Relaxed structures from a DFT study of N on O's site next to a vacancy of Mg in MgO (Fm-3m)

They can include metastable forms, forms that only their symmetry keeps from distorting, and reference structures, such as a clean host or a free molecule. Many lattices were held, and may come from another functional. Learned potentials proposed many of the starting structures, and made any amorphous part.

A supercell with the defect (79 Mg, 1 N and 79 O atoms, charge +1, net moment 2 μB), relaxed in HSE06:
159
Lattice="4.2038 8.4076 -8.4076 8.4076 8.4076 4.2038 8.4076 -8.4076 4.2038" pbc="T T T"
O 6.306 6.313 -6.339
Mg 8.421 6.301 -6.285
Mg 8.388 10.506 -6.314
O 8.406 12.609 -6.305
Mg 4.206 6.364 -6.185
Mg 6.232 8.396 -6.154
Mg 10.577 2.036 -4.206
O 8.383 2.114 -4.205
O 2.115 4.204 -4.208
Mg 4.199 4.199 -4.183
O 6.294 4.203 -4.204
Mg 8.421 4.183 -4.204
O 10.496 4.216 -4.212
Mg 12.587 4.237 -4.205
O 4.211 6.284 -4.159
Mg 6.312 6.289 -4.163
O 8.398 6.307 -4.212
Mg 10.506 6.299 -4.207
O 6.322 8.403 -4.155
Mg 8.403 8.408 -4.191
O 10.493 8.407 -4.221
O 8.406 10.516 -4.22
Mg 10.494 10.498 -4.213
O 10.561 12.67 -4.211
Mg 10.57 0.008 -2.159
Mg 12.605 2.042 -2.157
Mg 6.33 0.003 -2.109
O 8.398 0 -2.092
O 2.093 2.05 -2.055
Mg 4.181 2.092 -2.087
O 6.286 2.092 -2.086
Mg 8.424 2.093 -2.115
O 10.517 2.098 -2.103
O 14.705 2.051 -2.146
O 4.194 4.186 -2.083
Mg 6.304 4.194 -2.096
O 8.405 4.193 -2.107
Mg 10.52 4.186 -2.12
O 12.616 4.218 -2.09
Mg 14.697 4.226 -2.092
O 6.307 6.294 -2.094
Mg 8.411 6.292 -2.115
O 10.51 6.302 -2.118
Mg 12.611 6.305 -2.107
O 14.706 6.314 -2.097
Mg 16.805 6.323 -2.106
O 8.414 8.412 -2.119
Mg 10.512 8.405 -2.123
O 12.61 8.407 -2.111
Mg 14.711 8.407 -2.104
Mg 8.409 10.526 -2.112
O 10.519 10.526 -2.126
Mg 12.608 10.491 -2.095
O 14.698 10.51 -2.101
Mg 16.828 10.494 -2.087
Mg 10.518 12.635 -2.114
Mg 14.714 12.588 -2.076
O 12.622 12.659 -2.148
O 12.621 -0.01 -1.912
Mg 8.39 8.426 -0.071
O 10.529 8.404 -0.053
Mg 6.344 -2.12 0.003
O 8.42 -2.106 -0.009
Mg 10.507 -2.09 0.011
Mg 4.387 0.006 0.004
O 6.349 0.005 0.006
Mg 8.436 0.002 -0.01
O 10.499 -0.001 0.022
O 4.141 2.049 0.007
Mg 6.332 2.119 0.002
O 8.414 2.116 0.007
Mg 10.523 2.093 -0.012
O 12.617 2.119 0.026
Mg 14.698 2.111 0.017
Mg 2.028 2.272 0.003
Mg 4.207 4.221 0.009
O 6.303 4.199 0.013
Mg 8.415 4.2 -0.019
O 10.508 4.207 0.002
Mg 12.609 4.192 -0.01
O 14.71 4.199 -0.004
Mg 16.807 4.212 -0.007
Mg 6.304 6.317 -0.008
O 8.417 6.283 -0.042
Mg 10.519 6.289 -0.045
O 12.605 6.311 0.008
Mg 14.705 6.307 -0.001
O 16.779 6.296 -0.002
Mg 18.808 6.395 -0.002
Mg 12.609 8.407 -0.017
O 14.687 8.412 0.014
Mg 16.789 8.432 -0.002
O 18.786 8.402 -0.002
Mg 10.497 10.521 -0.021
O 12.597 10.51 0.004
Mg 14.707 10.511 0.009
Mg 12.588 0.019 0.071
O 8.417 8.398 1.912
Mg 10.435 8.396 1.95
O 4.138 -0.009 2.045
Mg 8.408 6.364 1.982
Mg 6.324 -4.219 2.113
O 8.418 -4.189 2.087
Mg 10.498 -4.184 2.096
O 6.302 -2.093 2.094
Mg 8.414 -2.102 2.099
O 10.513 -2.098 2.106
Mg 12.61 -2.106 2.122
Mg 6.334 -0.003 2.113
O 8.408 -0.001 2.104
Mg 10.507 -0.002 2.111
O 12.608 0.002 2.121
Mg 14.71 0.002 2.113
O 6.302 2.103 2.099
Mg 8.416 2.083 2.087
O 10.505 2.106 2.109
Mg 12.616 2.105 2.111
O 14.718 2.112 2.106
Mg 6.31 4.223 2.109
Mg 10.511 4.183 2.077
O 12.605 4.216 2.122
Mg 14.72 4.206 2.1
O 16.827 4.218 2.087
O 8.419 4.251 2.147
O 6.339 6.311 2.128
O 10.51 6.314 2.137
Mg 12.622 6.306 2.084
O 14.704 6.314 2.109
Mg 16.815 6.319 2.103
O 18.954 6.313 2.072
O 12.542 8.398 2.165
O 8.432 -6.175 4.204
O 10.527 -4.151 4.209
O 8.402 -2.091 4.2
Mg 10.511 -2.087 4.206
O 12.622 -2.101 4.214
Mg 8.41 -0.013 4.202
O 10.509 -0.002 4.204
Mg 12.626 0 4.217
O 14.706 -0.004 4.185
O 8.401 2.067 4.198
Mg 10.528 2.067 4.207
O 12.616 2.1 4.209
Mg 14.736 2.088 4.213
O 16.83 2.12 4.177
Mg 8.406 4.049 4.202
O 10.489 4.17 4.206
Mg 12.664 4.15 4.211
O 14.72 4.206 4.204
Mg 16.825 4.195 4.207
Mg 10.68 6.103 4.205
O 12.621 6.34 4.207
O 8.617 6.735 4.203
N 9.344 7.81 4.204
O 12.593 -0.001 6.297
O 14.721 2.099 6.304
O 12.605 4.208 6.29
Mg 14.772 0.008 6.358
Mg 16.812 2.042 6.361
